Simulation summary

Compound & Space group & Case & Theory & Remark & Result & measured \\
\hline
Ga2AlPAs2 & Imm2 & (010) surface, 11.9 Å film & PBEsol & - & avg. NN distance r$_{NN}$ 2.383 Å; film thickness (nucleus to nucleus) 10.36 Å; separation of the closest pair of atoms 2.330 Å & - \\
TiAu4 & C2/m & - & PBE & doubtful & DOS within ~0.4 eV of E$_F$ 0.523 states/eV per atom & - \\
GaSb-I (110) surface & - & 4.3 Å slab & PBE & - & CBM depth below vacuum 3.59 eV & electron affinity 4.06 eV (single crystal, (110) face, photoelectric threshold minus gap) \\
CaCr$_2$O$_4$ spinel & - & - & r2SCAN & doubtful & harmonic average of the effective mass of holes over crystal directions 3.529 m0 & - \\
BaSrTi$_2$O$_6$ & No. 160 & As$_{O}$ (6-fold site), 1 of 18 replaced & LDA & doubtful: it includes the strain energy of another functional's geometry & substitution energy 8.23 eV & - \\
NaSn$_2$As$_2$ (11$\bar{2}$0) surface & No. 166 & 4.1 Å slab & PBE & - & DOS within ~0.2 eV of E$_F$ 0.473 states/eV per atom & - \\
HfZrBr8 & P2 & - & PBE+D3(BJ) & - & formation energy per atom -1.64 eV atom⁻¹ & - \\
Be$_2$Pb$_2$AsP$_3$ & No. 160 & - & PBEsol & - & density 5.849 g/cm^3; avg. NN distance r$_{NN}$ 2.329 Å; cell length a 3.887 Å; c-axis length 39.08 Å; mean nearest-neighbour distance of As 2.305 Å; mean nearest-neighbour distance of P 2.238 Å & - \\
HfTiTaN$_3$ (11$\bar{2}$0) surface & No. 156 & 7.7 Å slab & LDA & - & avg. NN distance r$_{NN}$ 2.044 Å; film thickness (nucleus to nucleus) 6.199 Å; separation of the closest pair of atoms 1.974 Å & - \\
orthorhombic LiMgN (001) surface & - & 12.5 Å slab & PBEsol & - & specific surface energy 1.91 J m-2 & - \\
Ni$_2$HfTiO$_6$ & No. 146 & - & r²SCAN0 & - & maximum local spin moment 1.770 μB & - \\
Th2S3-type Ti2O3 & Pnma & (100) surface, 11.7 Å film & PBEsol & - & specific surface energy 1.58 J m-2 & - \\
MgZnO$_2$ & No. 156 & V$_{O}$[0] (site 6 of 6), 36-atom cell, μ$_i$ = μ$_i$(pure element) & MACE-MPA-0 (machine-learned potential) & - & defect formation enthalpy ΔH$_f$ 4.83 eV & - \\
Ta$_2$Nb$_3$CN$_4$ & No. 139 & - & PBE & doubtful: the k-mesh, or the interpolation on it, may be too coarse & DOS within ~0.2 eV of E$_F$ 0.412 states/eV per atom & - \\
w-AlN (10$\bar{1}$0) surface & - & 8.1 Å slab & r2SCAN & - & specific surface energy 2.42 J m-2 & - \\
tetragonal WSi$_2$ & No. 139 & H$_{i}$[0], W-rich limit, 27-atom supercell & PET-OMAD-S (machine-learned potential) & - & defect formation enthalpy ΔH$_f$ 1.17 eV & - \\